Ga4AlAsSb4 (R3m)
functional: PBEsol
formation energy: -0.14 eV/atom

Ca2AgCd (P4/mmm)
functional: PBEsol
formation energy: -0.30 eV/atom